First-principles data

the gas-phase ion-pair formation e⁻ + MoCpH → MoH⁺ + Cp⁻ + e⁻ by r2SCAN-D4//ωB97X-D3(BJ) (remark: not checked against measurements; a ground state's spin is unsure) => thermodynamic threshold (T = 0 K) 9.00 eV
alpha-Al2O3 in R-3c, Ru on Al's site, net spin 1 μB at charge 0 and 0 μB at charge -1 by HISS (remark: this method missed its lab check) => (-1/0) acceptor level above the valence band 4.93 eV, (-1/0) acceptor level below the conduction band 4.52 eV
monoclinic hafnium oxide in #14, nitrogen substituting for oxygen, O site type: 3 × Hf at mean 2.08 Å, spin polarization 0 μB at q = +3 and 1 μB at q = +2, metastable minimum used for q = +2 by HSE06 + one-dimensional multiphonon theory (remark: one charge is never the lowest (negative U); a lower electronic state was found; the carrier changes its orbital on the way; one vibration describes it poorly; the host also self-traps holes; the repulsion is overstated; such values missed their lab check badly, and real capture can be far faster) => hole capture cross section by direct multiphonon emission at 300 K for the defect in charge state +2 1e-20 cm², hole capture cross section by direct multiphonon emission at 150 K for the defect in charge state +2 8.3e-23 cm², hole capture cross section by direct multiphonon emission at 450 K for the defect in charge state +2 1.1e-19 cm², Cp (300 K, direct multiphonon capture, defect charge q = +2 before capture) 6.8e-14 cm³/s, thermal activation energy of σp near 300 K, hole capture by the defect in charge state +2 0.16 eV
Zn and Hf co-doped wurtzite Al0.75Sc0.25N (2.08% and 2.08% of cation sites, respectively), zero pressure, one Al34Sc12HfZnN48 SQS by DFT (PBEsol) (remark: the same calculation in r2SCAN+rVV10 missed its lab check) => ion-clamped dielectric constant perpendicular to c 5.31, high-frequency dielectric constant parallel to the c axis 5.59
gaseous Al(NMe3), name: (trimethylamine)aluminium by ωB97M-V without VV10//ωB97X-D3(BJ) => dipole moment μ 4.93 D
the reaction cyclo[CCHCHCHCH]* → CHCHCHCHC* on Ru(10-15) by harmonic transition-state theory on optB88-vdW//rev-vdW-DF2 (remark: the same calculation in rev-vdW-DF2 missed its lab check on barriers) => log10 k_fwd (s⁻¹) at 200 °C 4.8, log10 k_fwd (s⁻¹) at 300 °C 6.2, log10 k_fwd (s⁻¹) at 400 °C 7.2, log10(k_rev/s⁻¹) at 300 °C 5.0
wet chemical oxidation of the Si-Si bond in silicon (cluster model SiF3-Si(SiH3)3) by aqueous HO2⁻, microsolvated by 3 additional H2O, c(etchant) = 1 mol/L, oxidation in multiple steps by LC-ωPBE-D3(BJ)/SMD//B3LYP-D4 (remark: this method missed its lab check) => free energy of the pre-reaction complex with respect to the isolated reactants at 25 °C 21.6 kJ mol⁻¹, Gibbs free energy of the intermediate (adduct) relative to the separated reactants at 25 °C -54.8 kJ mol⁻¹, Gibbs energy of the second transition state relative to the separated reactants (2 Si-O bonds form, Si-Si breaks, O-O breaks and 2 H transfers, 25 °C) -1.7 kJ/mol, ΔG of the product complex vs. separated reactants (25 °C) -568.4 kJ mol⁻¹
TMA precursor adsorbed on bare GaAs(110), non-dissociative adsorption, θ = 0.74 nm⁻² by HSE06-D3//r2SCAN+rVV10 (remark: the same calculation in r2SCAN+rVV10 missed its lab check) => Ead with ½ E(Al2Me6) as the gas-phase reference -0.90 eV
clean NiAl(110) versus amorphous HfO2 with a surface OH density of 6.7 per nm², initial uptake of MoO2Cl2 with no inhibitor, gas-phase precursor at a pressure of 10 Pa by transition-state theory on rev-vdW-DF2//r2SCAN+rVV10 (no better than guessing on published processes) (remark: this method missed its lab check on sticking probabilities; first steps on ideal surfaces, not a film's selectivity; one patch of a glass that a learned potential made; this approach missed its lab check on selectivity; uptake on NiAl(110) may be too high) => log10(rate on NiAl(110) / rate on HfO2) at 250 °C 0.0
peroxide defect (q = +2) formed by hole self-trapping in amorphous In-Ga oxide with In:Ga = 2:1, on atoms within a few Å of an O site at the top of the valence band, originally bonded to In at 2.14 Å, In at 2.19 Å, In at 2.20 Å, In at 2.27 Å, Fermi level at the conduction band minimum, against the perfect film by hybrid DFT (HSE06) (remark: a learned potential made the glass; not checked against measurements, and a related check on crystals missed; one site in one model) => E_form, charge state +2 2.27 eV
interstitial O in a stack of amorphous SiO2 between Ru(0001) electrodes with 1.1 more O per nm², 9.4 Å from the electrode's outer plane at interface 1, in the amorphous SiO2, 10.5×10¹³ per cm² by LAK (remark: one site in one model; a lone defect's would differ; only one void was searched; not checked against measurements) => formation energy with the electron reservoir at the electrode Fermi level and O2 molecules as the atomic reservoir 0.75 eV
α-silicon nitride, palladium substituting for silicon, at the 6c position, 4 × N at ⟨d⟩ = 1.74 Å by DD-RSH-CAM => lower limit of the stable charge states -4 e
MoP in P-6m2, free-standing 4.93 nm thick (0001) film, 31 atomic layers, both faces Mo-terminated by DFT (r2SCAN) => geometry-optimised interlayer separation (layers 1 and 2 from the top) 1.393 angstrom, geometry-optimised interlayer separation (layers 2 and 3 from the top) 1.685 angstrom, geometry-optimised interlayer separation (layers 3 and 4 from the top) 1.574 angstrom
amorphous SiBCN with 8 at.% H (Si28B24N54C8H10 model), one N2 molecule, guest in the most stable position of one cell, its centre 3.06 Å from the nearest atom of the empty glass, nearest guest–host pair N–H at 2.64 Å by r2SCAN on r2SCAN+rVV10 geometries (remark: not checked against measurements; the glass is a bond-switching model; for the intact gas, which may also react with the glass) => solution energy (relative to the free gas, negative if bound) -0.12 eV
gaseous Pt(PF3)3, name: tris(trifluorophosphine)platinum by r2SCAN-D4//ωB97X-D3(BJ) (remark: not checked against measurements) => ionization energy without geometry relaxation 9.40 eV, IE_ad 8.27 eV, vertical electron affinity (VEA) 1.36 eV, EA_adiab 1.85 eV, vertical electron detachment energy of the anion 2.14 eV
first transition state in the aqueous cleavage of the Si-O bond of Si(OH)3-OSiH3 (a cluster model of SiO2) by water (helped by H2PO4⁻), 3 further explicit waters, etchant at 1 mol/L, associative path; at this point: Si-O forms by B3LYP-D4/C-PCM => Si–O_LG distance (LG: leaving group) 1.681 angstrom, abs(ν_imag) 122 1/cm, length of the forming Si–O bond 2.259 angstrom, angle of the bond being formed to the leaving-group bond 177 degrees